Computed values

nickel oxide (NiO) [R-3m, No. 166], +3% biaxial strain in the (0001) plane, other dimensions held
functional: AM05
net magnetic moment μ: 0.0 μB per atom

Ni [Fm-3m], at 6 GPa
functional: DFT-PBE
net magnetic moment μ: 0.6 μB per atom
experiment: Ni (fcc, Fm-3m) at ambient pressure: saturation moment per atom = 0.61 μB

CrSb [P63/mmc], on the lattice of CrAs
functional: DFT-PBEsol
net magnetic moment μ: 0.9 μB per atom

CoTi [Pm-3m, No. 221], +0.75% biaxial strain in the (001) plane
functional: DFT (r2SCAN)
remark: doubtful
net magnetic moment μ: 0.4 μB per atom

dinickel germanide (Ni2Ge) [P63/mmc, No. 194], on the lattice of Pt2Ge
functional: DFT-PBE
net magnetic moment μ: 0.0 μB per atom

PtVS2Se2, sheet
functional: DFT (LDA)
net magnetic moment μ: 0.2 μB per atom

MnPt2Co [P3m1]
functional: LDA (VWN)
remark: not the ground state
net magnetic moment μ: 1.1 μB per atom

VWS2Te2 [P3m1, No. 156]
functional: hybrid DFT (HSE06)
net magnetic moment μ: 0.2 μB per atom

Fe4CoPt5 [P4/mmm]
functional: AM05
net magnetic moment μ: 1.5 μB per atom

NiBa2TeO6 [R-3m, No. 166]
functional: DFT (r2SCAN)
net magnetic moment μ: 0.0 μB per atom

NiCo3Ir2 [C2/m, No. 12], +2.4% uniaxial strain along [001]
functional: DFT (LDA)
net magnetic moment μ: 0.8 μB per atom

V2NdCaO5 [P4/mmm, No. 123]
functional: r2SCAN+rVV10
remark: doubtful
net magnetic moment μ: 0.7 μB per atom

titanium nitride (TiN) [P-6m2, No. 187]
functional: DFT (r2SCAN)
net magnetic moment μ: 0.4 μB per atom

FeLiC2O6 [R32, No. 155], -1.5% uniaxial strain along [0001]
functional: DFT-PBE
net magnetic moment μ: 0.5 μB per atom

FeMnBi2O6 [R3, No. 146], +2% biaxial strain in the (0001) plane
functional: DFT-PBEsol
net magnetic moment μ: 0.7 μB per atom

CrLiPBr [P3m1, No. 156], +4.5% biaxial strain in the (0001) plane, other dimensions held
functional: DFT-PBE
net magnetic moment μ: 0.8 μB per atom

PtVTe4 [P2/m, No. 10], at 2 GPa
functional: rev-vdW-DF2
net magnetic moment μ: 0.3 μB per atom

VSr2O3F [P4/nmm, No. 129]
functional: DFT (r2SCAN)
net magnetic moment μ: 0.3 μB per atom

Bi2MnCa [P4/nmm, No. 129], +3% shear strain between [110] and [001]
functional: PW91
remark: not the ground state
net magnetic moment μ: 1.0 μB per atom

Co4GdAs2 [P42/mnm, No. 136]
functional: PBE+U
net magnetic moment μ: 0.6 μB per atom

L12 Ni3Fe [Pm-3m]
functional: DFT (LDA)
net magnetic moment μ: 1.2 μB per atom
experiment: saturation moment per atom = 1.2 μB (Cu3Au type, 0 K, ordered state)

FeSnGe [Ima2, No. 46], spins alternating (100) planes
functional: DFT-PBE
net magnetic moment μ: 0.0 μB per atom

Suzuki phase MnNa6Cl8, +3% uniaxial strain along [110]
functional: DFT (LDA)
net magnetic moment μ: 0.3 μB per atom

Heusler Ni2MnGe [Fm-3m, No. 225]
functional: DFT (r2SCAN)
net magnetic moment μ: 1.1 μB per atom

Fe4NbHf [F-43m, No. 216]
functional: DFT-PBE
net magnetic moment μ: 1.0 μB per atom

Tl4NiLu [Cmcm, No. 63]
functional: DFT-PBE
net magnetic moment μ: 0.0 μB per atom

NiCoO3 [R-3, No. 148]
functional: PBE+U
net magnetic moment μ: 0.6 μB per atom

perovskite potassium nickel trifluoride, -0.75% biaxial strain in the (001) plane
functional: DFT-PBE
remark: not the ground state
net magnetic moment μ: 0.4 μB per atom

rutile cobalt(II) fluoride
functional: DFT-PBEsol
net magnetic moment μ: 0.0 μB per atom

CoPt2Ni9 [P4/mmm, No. 123]
functional: DFT (LDA)
net magnetic moment μ: 0.7 μB per atom

Co3Pd [Cmmm, No. 65]
functional: RPBE
net magnetic moment μ: 1.4 μB per atom

Al5CuRu2IrCo [Pm, No. 6]
functional: DFT-PBE
net magnetic moment μ: 0.0 μB per atom